Calculated properties

crystal; symmetry; theory; refractive index; birefringence
Sn3SeS2; Pnma; r²SCAN, of the electrons alone, at long wavelengths; 3.443; 0.202